Relaxed structures from a DFT study of interstitial H at the Frank partial of vacancy type in Si (Fd-3m)

They can include metastable forms and reference structures, such as a clean host or a free molecule. Learned potentials proposed many of the starting structures, and made any amorphous part.

The defect in the dipole's cell (HSi616, charge +1), relaxed in r2SCAN:
617
Lattice="21.269 -20.057 -2.2998 19.0102 20.057 1.6686 0 0 15.3992" pbc="T T T"
Si 31.863 -7.044 -0.558
Si 34.042 -6.046 -0.587
Si 34.056 -3.651 -0.605
Si 29.597 -3.15 -0.597
Si 36.291 -2.788 -0.619
Si 23.005 -13.381 -0.36
Si 23.032 -11.029 -0.365
Si 29.717 -10.592 -0.449
Si 25.26 -10.157 -0.395
Si 25.29 -7.798 -0.395
Si 20.735 -7.297 -0.358
Si 27.481 -6.795 -0.433
Si 20.723 -4.99 -0.354
Si 27.508 -4.416 -0.418
Si 22.924 -4.214 -0.363
Si 18.584 -1.135 -0.367
Si 18.455 -17.273 -0.329
Si 20.726 -16.52 -0.342
Si 20.75 -14.17 -0.338
Si 16.193 -13.318 -0.297
Si 16.203 -10.956 -0.291
Si 18.484 -10.339 -0.328
Si 18.496 -8.021 -0.336
Si 14.017 -6.881 -0.293
Si 14.032 -4.547 -0.33
Si 16.337 -4.17 -0.345
Si 22.748 -1.935 -0.295
Si 11.761 -9.713 -0.191
Si 11.729 -7.326 -0.162
Si 24.858 -1.113 -0.221
Si 7.36 -6.055 -0.084
Si 24.838 1.153 -0.127
Si 7.394 -3.636 -0.043
Si 9.662 -2.886 -0.048
Si 2.826 -0.382 0.043
Si 27.117 1.385 0.027
Si 7.314 0.44 0.129
Si 9.549 -0.347 0.24
Si 30.739 0.383 1.122
Si 32.972 -0.423 1.206
Si 30.745 -3.891 1.33
Si 32.92 -2.863 1.315
Si 13.17 -1.366 1.275
Si 39.718 -0.38 1.309
Si 37.476 0.4 1.293
Si 30.724 -6.321 1.373
Si 15.447 -1.137 1.431
Si 30.628 2.922 1.397
Si 32.899 3.664 1.38
Si 32.929 6.082 1.416
Si 26.375 -13.253 1.536
Si 26.401 -10.877 1.524
Si 28.581 -9.877 1.483
Si 28.617 -7.488 1.479
Si 24.123 -7.136 1.537
Si 26.307 -3.858 1.529
Si 15.425 1.128 1.526
Si 28.552 7.363 1.501
Si 28.522 9.747 1.525
Si 21.872 -17.286 1.58
Si 24.129 -16.487 1.57
Si 17.326 -14.121 1.619
Si 24.148 -14.124 1.561
Si 19.603 -13.42 1.591
Si 19.626 -11.082 1.592
Si 21.88 -10.314 1.564
Si 15.111 -10.094 1.641
Si 21.896 -7.982 1.562
Si 15.105 -7.75 1.626
Si 17.395 -7.242 1.591
Si 17.413 -4.944 1.58
Si 24.118 -4.81 1.551
Si 19.63 -4.226 1.574
Si 12.963 -3.655 1.593
Si 19.6 -1.921 1.564
Si 21.743 -1.149 1.625
Si 17.533 1.951 1.598
Si 26.266 6.903 1.615
Si 21.802 10.357 1.649
Si 24.084 10.977 1.615
Si 24.097 13.339 1.624
Si 12.837 -10.645 1.715
Si 26.063 -1.572 1.709
Si 21.694 1.151 1.675
Si 17.356 4.23 1.676
Si 23.943 4.187 1.661
Si 12.775 4.424 1.737
Si 26.247 4.568 1.65
Si 19.556 5.007 1.666
Si 19.548 7.313 1.674
Si 14.993 7.809 1.713
Si 21.787 8.039 1.653
Si 15.026 10.168 1.714
Si 17.254 11.043 1.685
Si 17.285 13.395 1.683
Si 19.541 14.186 1.662
Si 19.57 16.536 1.669
Si 21.843 17.291 1.661
Si 8.414 -6.997 1.826
Si 10.657 -6.37 1.788
Si 10.66 -3.951 1.835
Si 23.837 1.916 1.776
Si 12.804 6.802 1.752
Si 10.567 10.605 1.764
Si 3.981 -3.554 1.911
Si 6.25 -2.803 1.899
Si 4.001 2.802 1.944
Si 10.694 3.148 1.931
Si 6.235 3.663 1.934
Si 6.245 6.058 1.909
Si 8.422 7.059 1.876
Si 6.199 -0.389 2.029
Si 27.679 0.132 2.014
Si 3.963 0.408 1.98
Si 10.565 0.683 2.221
Si 29.707 -0.669 2.961
Si 12.602 -0.117 3.144
Si 34.057 -3.651 3.24
Si 29.588 -3.139 3.238
Si 36.291 -2.788 3.231
Si 36.328 -0.394 3.198
Si 34.093 0.407 3.153
Si 31.868 -7.053 3.293
Si 34.043 -6.046 3.262
Si 34.041 2.822 3.283
Si 36.311 3.572 3.268
Si 29.718 -10.594 3.401
Si 27.48 -6.793 3.414
Si 27.507 -4.415 3.427
Si 16.442 -1.901 3.375
Si 14.221 1.584 3.448
Si 29.621 3.981 3.355
Si 29.627 6.399 3.396
Si 31.871 7.024 3.356
Si 18.449 -17.275 3.516
Si 20.722 -16.521 3.506
Si 20.748 -14.171 3.511
Si 23.004 -13.381 3.489
Si 23.031 -11.03 3.484
Si 18.482 -10.341 3.521
Si 25.259 -10.157 3.454
Si 18.495 -8.023 3.513
Si 25.289 -7.798 3.453
Si 20.734 -7.298 3.491
Si 20.722 -4.992 3.495
Si 14.031 -4.548 3.52
Si 16.335 -4.171 3.504
Si 22.922 -4.216 3.484
Si 18.582 -1.135 3.476
Si 18.532 1.164 3.527
Si 25.175 7.772 3.544
Si 25.173 10.116 3.533
Si 27.445 10.672 3.466
Si 16.19 -13.321 3.551
Si 16.201 -10.959 3.557
Si 14.016 -6.882 3.556
Si 22.743 -1.937 3.554
Si 24.85 -1.115 3.626
Si 20.672 1.938 3.585
Si 27.317 3.676 3.576
Si 13.974 3.87 3.637
Si 20.647 4.243 3.588
Si 16.163 4.821 3.613
Si 22.864 4.964 3.583
Si 16.16 7.148 3.63
Si 22.887 7.261 3.576
Si 18.387 7.995 3.605
Si 18.406 10.327 3.605
Si 13.885 10.888 3.645
Si 20.66 11.097 3.58
Si 13.914 13.265 3.635
Si 20.686 13.436 3.582
Si 16.141 14.136 3.611
Si 22.963 14.139 3.558
Si 16.164 16.499 3.606
Si 18.422 17.3 3.597
Si 11.76 -9.716 3.657
Si 11.728 -7.328 3.687
Si 24.826 1.15 3.723
Si 11.668 7.497 3.689
Si 11.705 9.888 3.683
Si 7.36 -6.055 3.768
Si 7.394 -3.636 3.808
Si 9.662 -2.886 3.802
Si 9.55 3.895 3.849
Si 9.563 6.327 3.799
Si 2.827 -0.382 3.894
Si 0.583 0.394 3.873
Si 27.103 1.386 3.877
Si 7.369 2.876 3.862
Si 7.314 0.44 3.979
Si 9.549 -0.347 4.09
Si 30.74 0.371 4.92
Si 32.972 -0.427 5.047
Si 13.174 -1.367 5.125
Si 37.465 0.397 5.134
Si 30.723 -6.32 5.216
Si 30.74 -3.889 5.162
Si 32.918 -2.864 5.159
Si 39.711 -0.38 5.157
Si 30.625 2.909 5.23
Si 32.894 3.657 5.223
Si 28.58 -9.878 5.332
Si 28.616 -7.488 5.325
Si 15.452 -1.137 5.282
Si 32.926 6.076 5.262
Si 28.553 7.352 5.344
Si 21.87 -17.286 5.428
Si 24.127 -16.487 5.419
Si 24.147 -14.124 5.41
Si 19.602 -13.421 5.44
Si 26.375 -13.254 5.386
Si 19.625 -11.083 5.441
Si 26.4 -10.877 5.373
Si 21.879 -10.315 5.413
Si 21.894 -7.983 5.411
Si 17.393 -7.244 5.44
Si 24.121 -7.138 5.385
Si 17.41 -4.946 5.429
Si 24.114 -4.812 5.399
Si 19.627 -4.228 5.422
Si 26.303 -3.862 5.372
Si 12.964 -3.655 5.443
Si 19.587 -1.923 5.41
Si 15.428 1.128 5.379
Si 28.523 9.74 5.372
Si 17.325 -14.122 5.467
Si 15.109 -10.097 5.49
Si 15.104 -7.752 5.476
Si 21.725 -1.149 5.466
Si 21.675 1.151 5.52
Si 17.536 1.95 5.453
Si 17.357 4.228 5.528
Si 23.939 4.19 5.508
Si 26.243 4.572 5.493
Si 19.557 5.005 5.519
Si 26.264 6.905 5.463
Si 19.548 7.312 5.526
Si 21.787 8.037 5.506
Si 21.802 10.356 5.5
Si 17.254 11.042 5.535
Si 24.083 10.977 5.467
Si 24.097 13.339 5.475
Si 17.285 13.394 5.533
Si 19.541 14.185 5.512
Si 19.57 16.536 5.52
Si 21.843 17.291 5.511
Si 12.836 -10.647 5.564
Si 10.658 -6.371 5.637
Si 26.056 -1.577 5.554
Si 23.811 1.922 5.613
Si 12.775 4.424 5.586
Si 12.803 6.802 5.601
Si 14.993 7.809 5.563
Si 15.026 10.168 5.564
Si 10.569 10.6 5.617
Si 8.415 -7 5.676
Si 10.661 -3.951 5.685
Si 6.25 -2.803 5.749
Si 8.423 7.058 5.726
Si 3.981 -3.554 5.761
Si 27.674 0.125 5.85
Si 3.964 0.408 5.831
Si 4.001 2.801 5.795
Si 10.694 3.148 5.78
Si 6.235 3.662 5.784
Si 6.245 6.057 5.758
Si 6.199 -0.389 5.879
Si 10.566 0.682 6.071
Si 29.712 -0.675 6.767
Si 36.327 -0.394 7.046
Si 12.602 -0.118 6.993
Si 34.092 0.407 6.996
Si 31.867 -7.054 7.136
Si 34.043 -6.047 7.111
Si 34.055 -3.652 7.085
Si 29.586 -3.145 7.074
Si 36.289 -2.788 7.079
Si 34.04 2.821 7.128
Si 36.31 3.571 7.116
Si 29.718 -10.595 7.249
Si 16.445 -1.901 7.228
Si 29.619 3.973 7.193
Si 29.626 6.393 7.243
Si 31.869 7.021 7.202
Si 23.003 -13.382 7.338
Si 23.03 -11.03 7.333
Si 25.259 -10.158 7.303
Si 25.287 -7.799 7.302
Si 20.731 -7.301 7.34
Si 27.479 -6.795 7.261
Si 20.717 -4.995 7.343
Si 27.504 -4.417 7.27
Si 22.915 -4.219 7.33
Si 18.587 -1.136 7.331
Si 14.219 1.585 7.298
Si 27.447 10.667 7.315
Si 18.448 -17.274 7.365
Si 20.721 -16.521 7.356
Si 20.748 -14.171 7.36
Si 16.191 -13.322 7.4
Si 16.199 -10.959 7.407
Si 18.481 -10.342 7.371
Si 18.492 -8.024 7.362
Si 14.017 -6.882 7.406
Si 14.032 -4.548 7.369
Si 16.337 -4.17 7.354
Si 22.717 -1.942 7.395
Si 18.539 1.164 7.384
Si 20.681 1.935 7.446
Si 27.313 3.686 7.419
Si 20.65 4.241 7.441
Si 22.868 4.959 7.437
Si 22.889 7.258 7.428
Si 25.178 7.768 7.396
Si 25.175 10.113 7.384
Si 20.659 11.097 7.43
Si 20.686 13.436 7.433
Si 22.963 14.139 7.408
Si 18.421 17.3 7.447
Si 11.761 -9.716 7.507
Si 11.728 -7.328 7.537
Si 24.817 -1.115 7.452
Si 13.973 3.871 7.487
Si 16.162 4.822 7.463
Si 16.16 7.149 7.48
Si 11.669 7.495 7.539
Si 18.386 7.995 7.455
Si 11.707 9.884 7.534
Si 18.405 10.328 7.456
Si 13.886 10.887 7.495
Si 13.915 13.264 7.484
Si 16.141 14.137 7.461
Si 16.164 16.5 7.455
Si 7.361 -6.055 7.616
Si 24.792 1.151 7.554
Si 9.563 6.325 7.649
Si 7.394 -3.637 7.657
Si 9.662 -2.886 7.652
Si 2.824 -0.382 7.744
Si 0.578 0.394 7.721
Si 27.063 1.4 7.68
Si 7.37 2.876 7.712
Si 9.55 3.894 7.699
Si 7.315 0.44 7.829
Si 9.549 -0.347 7.939
Si 30.769 0.383 8.709
Si 32.985 -0.432 8.898
Si 30.744 -3.902 8.996
Si 32.921 -2.869 9.01
Si 13.173 -1.367 8.975
Si 39.709 -0.379 9.007
Si 37.463 0.399 8.983
Si 30.723 -6.332 9.063
Si 15.451 -1.137 9.132
Si 30.626 2.916 9.076
Si 32.898 3.659 9.069
Si 32.925 6.079 9.111
Si 26.374 -13.255 9.235
Si 26.399 -10.879 9.222
Si 28.58 -9.881 9.18
Si 28.613 -7.493 9.172
Si 24.118 -7.141 9.233
Si 24.106 -4.816 9.246
Si 26.292 -3.867 9.212
Si 15.426 1.128 9.229
Si 28.557 7.346 9.194
Si 28.525 9.737 9.222
Si 21.87 -17.286 9.277
Si 24.127 -16.487 9.269
Si 17.327 -14.118 9.317
Si 24.147 -14.124 9.26
Si 19.604 -13.42 9.29
Si 19.626 -11.082 9.29
Si 21.879 -10.316 9.262
Si 15.111 -10.095 9.34
Si 21.892 -7.984 9.26
Si 15.105 -7.75 9.325
Si 17.395 -7.242 9.291
Si 17.413 -4.945 9.28
Si 19.63 -4.227 9.274
Si 12.964 -3.655 9.293
Si 19.597 -1.921 9.266
Si 21.739 -1.15 9.328
Si 17.534 1.95 9.304
Si 26.268 6.899 9.317
Si 21.803 10.356 9.35
Si 24.084 10.977 9.316
Si 24.097 13.339 9.325
Si 12.837 -10.644 9.414
Si 25.981 -1.592 9.395
Si 21.695 1.149 9.381
Si 17.356 4.229 9.378
Si 23.948 4.182 9.363
Si 12.774 4.424 9.437
Si 26.254 4.563 9.352
Si 19.557 5.006 9.369
Si 19.548 7.312 9.375
Si 14.993 7.809 9.413
Si 21.787 8.038 9.356
Si 15.026 10.169 9.414
Si 17.254 11.043 9.386
Si 17.285 13.395 9.383
Si 19.54 14.186 9.362
Si 19.57 16.536 9.369
Si 21.842 17.291 9.361
Si 8.415 -7 9.524
Si 10.658 -6.371 9.487
Si 10.661 -3.952 9.535
Si 23.839 1.912 9.482
Si 12.804 6.802 9.452
Si 10.569 10.599 9.465
Si 3.981 -3.554 9.61
Si 6.251 -2.803 9.599
Si 27.566 0.125 9.628
Si 4.001 2.801 9.643
Si 10.694 3.148 9.631
Si 6.235 3.662 9.633
Si 6.245 6.056 9.608
Si 8.422 7.057 9.575
Si 6.199 -0.389 9.728
Si 3.963 0.408 9.68
Si 10.565 0.682 9.921
Si 29.562 -0.848 10.285
Si 12.602 -0.118 10.843
Si 34.093 0.424 10.844
Si 34.058 -3.65 10.937
Si 29.559 -3.22 10.92
Si 36.291 -2.786 10.93
Si 36.326 -0.392 10.898
Si 31.865 -7.048 10.992
Si 34.043 -6.047 10.963
Si 34.041 2.836 10.981
Si 36.314 3.575 10.967
Si 29.717 -10.592 11.101
Si 27.47 -6.813 11.11
Si 27.471 -4.442 11.12
Si 16.445 -1.901 11.077
Si 14.218 1.584 11.149
Si 29.631 3.965 11.053
Si 29.633 6.392 11.097
Si 31.875 7.024 11.053
Si 18.45 -17.273 11.217
Si 20.722 -16.521 11.205
Si 20.748 -14.171 11.21
Si 23.003 -13.383 11.188
Si 23.028 -11.032 11.183
Si 18.487 -10.336 11.221
Si 25.256 -10.163 11.153
Si 18.497 -8.019 11.213
Si 25.28 -7.806 11.151
Si 20.735 -7.297 11.191
Si 20.722 -4.992 11.196
Si 14.032 -4.548 11.219
Si 16.337 -4.17 11.204
Si 22.923 -4.218 11.186
Si 18.586 -1.136 11.181
Si 18.538 1.164 11.232
Si 25.178 7.768 11.245
Si 25.175 10.114 11.233
Si 27.447 10.669 11.163
Si 16.203 -13.309 11.252
Si 16.206 -10.949 11.258
Si 14.017 -6.882 11.256
Si 22.729 -1.941 11.263
Si 24.835 -1.125 11.346
Si 20.68 1.936 11.294
Si 27.328 3.655 11.274
Si 13.973 3.87 11.337
Si 20.65 4.241 11.29
Si 16.162 4.822 11.313
Si 22.869 4.96 11.285
Si 16.16 7.149 11.33
Si 22.889 7.258 11.277
Si 18.386 7.995 11.305
Si 18.406 10.328 11.305
Si 13.885 10.889 11.345
Si 20.659 11.097 11.28
Si 13.913 13.266 11.334
Si 20.686 13.436 11.282
Si 16.141 14.138 11.311
Si 22.963 14.139 11.258
Si 16.164 16.501 11.304
Si 18.421 17.301 11.297
Si 11.761 -9.715 11.357
Si 11.729 -7.327 11.387
Si 24.849 1.14 11.422
Si 11.668 7.497 11.39
Si 11.706 9.887 11.385
Si 7.361 -6.055 11.466
Si 7.394 -3.637 11.506
Si 9.662 -2.886 11.501
Si 9.55 3.895 11.549
Si 9.562 6.327 11.499
Si 2.826 -0.382 11.593
H 30.092 0.033 11.618
Si 0.58 0.394 11.57
Si 27.139 1.356 11.569
Si 7.369 2.877 11.562
Si 7.314 0.44 11.679
Si 9.549 -0.347 11.789
Si 13.173 -1.367 12.825
Si 33.043 -0.432 12.769
Si 37.468 0.4 12.834
Si 30.719 -6.312 12.915
Si 30.737 -3.872 12.873
Si 32.924 -2.867 12.863
Si 39.713 -0.379 12.855
Si 32.933 3.692 12.935
Si 28.58 -9.876 13.032
Si 28.613 -7.485 13.026
Si 15.45 -1.137 12.981
Si 30.909 0.516 12.971
Si 30.656 3.004 12.991
Si 32.94 6.103 12.966
Si 28.556 7.352 13.043
Si 21.871 -17.285 13.128
Si 24.128 -16.487 13.119
Si 24.148 -14.124 13.11
Si 19.606 -13.418 13.141
Si 26.375 -13.253 13.086
Si 19.628 -11.08 13.141
Si 26.4 -10.876 13.073
Si 21.881 -10.314 13.114
Si 21.896 -7.982 13.112
Si 17.396 -7.241 13.141
Si 24.123 -7.138 13.087
Si 17.414 -4.944 13.13
Si 24.115 -4.812 13.102
Si 19.631 -4.226 13.124
Si 26.306 -3.866 13.082
Si 12.963 -3.655 13.143
Si 19.593 -1.921 13.118
Si 15.426 1.128 13.078
Si 28.524 9.74 13.07
Si 17.33 -14.117 13.17
Si 15.114 -10.091 13.191
Si 15.107 -7.747 13.176
Si 21.733 -1.149 13.182
Si 21.701 1.15 13.223
Si 17.534 1.95 13.153
Si 17.357 4.229 13.227
Si 23.947 4.184 13.209
Si 26.253 4.558 13.195
Si 19.557 5.006 13.218
Si 26.269 6.895 13.161
Si 19.549 7.312 13.225
Si 21.788 8.037 13.204
Si 21.803 10.356 13.199
Si 17.254 11.043 13.235
Si 24.084 10.976 13.165
Si 24.098 13.339 13.174
Si 17.285 13.395 13.232
Si 19.54 14.186 13.212
Si 19.57 16.536 13.219
Si 21.842 17.291 13.21
Si 12.84 -10.639 13.266
Si 10.658 -6.37 13.337
Si 26.069 -1.581 13.261
Si 23.846 1.914 13.324
Si 12.774 4.424 13.287
Si 12.803 6.802 13.302
Si 14.993 7.809 13.262
Si 15.026 10.169 13.264
Si 10.567 10.603 13.316
Si 8.414 -6.999 13.374
Si 10.661 -3.951 13.385
Si 6.251 -2.803 13.448
Si 8.422 7.059 13.425
Si 3.981 -3.554 13.46
Si 3.963 0.408 13.529
Si 4.001 2.802 13.493
Si 10.693 3.148 13.48
Si 6.235 3.663 13.484
Si 6.245 6.057 13.458
Si 6.199 -0.389 13.578
Si 27.693 0.122 13.563
Si 10.564 0.683 13.77
Si 29.697 -0.673 14.574
Si 12.6 -0.118 14.692
Si 34.121 0.416 14.73
Si 36.348 -0.395 14.756
Si 34.054 2.833 14.842
Si 36.322 3.576 14.822
Si 16.443 -1.901 14.928
Si 29.619 4.013 14.936
Si 31.876 7.032 14.909
Si 14.216 1.585 14.997
Si 29.628 6.422 14.955
Si 27.447 10.669 15.013
Si 18.542 1.164 15.079
Si 20.686 1.936 15.139
Si 27.318 3.677 15.127
Si 20.651 4.241 15.138
Si 22.869 4.959 15.133
Si 22.889 7.258 15.125
Si 25.179 7.766 15.092
Si 25.175 10.112 15.081
Si 20.659 11.098 15.129
Si 20.686 13.436 15.131
Si 22.963 14.14 15.107
Si 18.421 17.301 15.147
Si 13.973 3.871 15.186
Si 16.161 4.822 15.162
Si 16.16 7.149 15.179
Si 11.668 7.497 15.239
Si 18.386 7.996 15.154
Si 11.706 9.887 15.235
Si 18.406 10.328 15.155
Si 13.885 10.888 15.195
Si 13.914 13.265 15.185
Si 16.141 14.137 15.16
Si 16.164 16.501 15.154
Si 9.563 6.327 15.349
Si 0.58 0.394 15.42
Si 7.369 2.877 15.412
Si 9.55 3.895 15.399
